Computed values

Task: estimate the RPBE on r²SCAN geometries result for the Ru(Si) defect in dinickel silicide (space group Pnma, #62).
Answer: Ru magnetic moment 0.8 μ_B